Calculations on pyrochlore Pt$_2$In$_2$O$_7$ with r2SCAN yield a mean Bader atomic volume of platinum of 12.7 Å³, a mean Bader atomic volume of indium of 11.7 Å³ and a mean Bader atomic volume of oxygen of 10.8 Å³. Calculations on triclinic C$_{24}$H$_{24}$I$_6$N$_{12}$O$_2$ (space group P$\bar{1}$) with r2SCAN+rVV10 yield a mean Bader atomic volume of carbon of 9.4 Å³, a mean Bader atomic volume of hydrogen of 5.3 Å³, a mean Bader atomic volume of oxygen of 16.9 Å³, a mean Bader atomic volume of nitrogen of 15.2 Å³ and a mean Bader atomic volume of iodine of 49.5 Å³. Calculations on cubic Zr$_3$Ga (space group Pm$\bar{3}$m) with r2SCAN yield a mean Bader atomic volume of zirconium of 19.1 Å³ and a mean Bader atomic volume of gallium of 24.8 Å³. With r2SCAN, we obtain for tetragonal TaPt$_3$Al$_2$ (space group P4/mmm) a mean Bader atomic volume of tantalum of 13.7 Å³, a mean Bader atomic volume of platinum of 21.9 Å³ and a mean Bader atomic volume of aluminum of 5.1 Å³. Calculations on hexagonal Ti$_4$ZnC$_2$Bi (space group P$\bar{6}$m2) with r2SCAN yield a mean Bader atomic volume of titanium of 10.2 Å³, a mean Bader atomic volume of zinc of 22.7 Å³, a mean Bader atomic volume of carbon of 14.1 Å³ and a mean Bader atomic volume of bismuth of 26.9 Å³. Calculations on LaCo2Ga (space group Pmma) with r2SCAN yield a mean Bader atomic volume of lanthanum of 22.9 Å³, a mean Bader atomic volume of cobalt of 13.9 Å³ and a mean Bader atomic volume of gallium of 22.6 Å³. Calculations on monoclinic Na$_3$Fe$_2$PdO$_6$ (space group C2/m) with r2SCAN+U yield a mean Bader atomic volume of sodium of 7.6 Å³, a mean Bader atomic volume of iron of 7.8 Å³, a mean Bader atomic volume of palladium of 12.9 Å³ and a mean Bader atomic volume of oxygen of 13.2 Å³. Calculations on La3Mg3Co2 (space group C2/m) with r2SCAN yield a mean Bader atomic volume of lanthanum of 29.2 Å³, a mean Bader atomic volume of magnesium of 21.3 Å³ and a mean Bader atomic volume of cobalt of 26.2 Å³. With r2SCAN+rVV10, we obtain for orthorhombic Ba$_2$BiSbTe$_5$ (space group Cmc2$_1$) a mean Bader atomic volume of barium of 29.2 Å³, a mean Bader atomic volume of bismuth of 27.6 Å³, a mean Bader atomic volume of antimony of 29.9 Å³ and a mean Bader atomic volume of tellurium of 44.1 Å³. With r2SCAN, we obtain for orthorhombic Ba$_5$I$_2$O$_{12}$ (space group Pnma) a mean Bader atomic volume of barium of 23.5 Å³, a mean Bader atomic volume of iodine of 8.3 Å³ and a mean Bader atomic volume of oxygen of 14.7 Å³. With r2SCAN+rVV10, we obtain for triclinic IrTe$_8$I$_5$ (space group P$\bar{1}$) a mean Bader atomic volume of iridium of 20.3 Å³, a mean Bader atomic volume of tellurium of 30.5 Å³ and a mean Bader atomic volume of iodine of 45.8 Å³. With r2SCAN, we obtain for La2YCu6 (space group P6/mmm) a mean Bader atomic volume of lanthanum of 22.1 Å³, a mean Bader atomic volume of yttrium of 16.6 Å³ and a mean Bader atomic volume of copper of 19.5 Å³. Calculations on NaBiO2 (space group P2/c) with r2SCAN yield a mean Bader atomic volume of sodium of 8.7 Å³, a mean Bader atomic volume of bismuth of 20.7 Å³ and a mean Bader atomic volume of oxygen of 16.5 Å³. With r2SCAN, we obtain for tetragonal WRu$_4$Al$_3$ (space group I4/mmm) a mean Bader atomic volume of tungsten of 13.4 Å³, a mean Bader atomic volume of ruthenium of 20.2 Å³ and a mean Bader atomic volume of aluminum of 5.1 Å³. Calculations on tetragonal MgAgSn$_2$ (space group P4/mmm) with r2SCAN yield a mean Bader atomic volume of magnesium of 7.2 Å³, a mean Bader atomic volume of silver of 23.2 Å³ and a mean Bader atomic volume of tin of 29.7 Å³. With r2SCAN, we obtain for monoclinic CsLiOsH$_6$ (space group Cm) a mean Bader atomic volume of cesium of 35.6 Å³, a mean Bader atomic volume of lithium of 3.6 Å³, a mean Bader atomic volume of osmium of 19.2 Å³ and a mean Bader atomic volume of hydrogen of 8.9 Å³. Calculations on hexagonal Nb$_4$SnC$_2$S (space group P$\bar{6}$m2) with r2SCAN yield a mean Bader atomic volume of niobium of 13.0 Å³, a mean Bader atomic volume of tin of 24.9 Å³, a mean Bader atomic volume of carbon of 11.6 Å³ and a mean Bader atomic volume of sulfur of 18.7 Å³. With r2SCAN+rVV10, we obtain for Tl6MgI2Br6 (space group Fm-3m) a mean Bader atomic volume of thallium of 33.4 Å³, a mean Bader atomic volume of magnesium of 6.3 Å³, a mean Bader atomic volume of iodine of 45.2 Å³ and a mean Bader atomic volume of bromine of 39.7 Å³. With r2SCAN+U, we obtain for monoclinic Li$_2$Fe$_3$(P$_2$O$_7$)$_2$ (space group P2$_1$/c) a mean Bader atomic volume of lithium of 3.5 Å³, a mean Bader atomic volume of iron of 9.8 Å³, a mean Bader atomic volume of phosphorus of 2.8 Å³ and a mean Bader atomic volume of oxygen of 15.0 Å³. Calculations on BaAgBr3 (space group C2/m) with r2SCAN+rVV10 yield a mean Bader atomic volume of silver of 24.1 Å³, a mean Bader atomic volume of barium of 27.3 Å³ and a mean Bader atomic volume of bromine of 36.0 Å³. Calculations on triclinic Ce$_4$Ga$_2$O$_4$S$_5$ (space group P1) with r2SCAN yield a mean Bader atomic volume of cerium of 17.2 Å³, a mean Bader atomic volume of gallium of 17.8 Å³, a mean Bader atomic volume of oxygen of 11.6 Å³ and a mean Bader atomic volume of sulfur of 26.2 Å³. With r2SCAN, we obtain for Pd6PtCu2 (space group P42/mnm) a mean Bader atomic volume of palladium of 15.0 Å³, a mean Bader atomic volume of platinum of 17.0 Å³ and a mean Bader atomic volume of copper of 11.0 Å³. With r2SCAN, we obtain for Li2BaCu2P2 (space group R-3m) a mean Bader atomic volume of lithium of 3.4 Å³, a mean Bader atomic volume of barium of 26.0 Å³, a mean Bader atomic volume of copper of 17.2 Å³ and a mean Bader atomic volume of phosphorus of 27.3 Å³. Calculations on tetragonal Zr$_3$TaFe$_4$ (space group P4/mmm) with r2SCAN yield a mean Bader atomic volume of zirconium of 14.2 Å³, a mean Bader atomic volume of tantalum of 15.3 Å³ and a mean Bader atomic volume of iron of 16.8 Å³.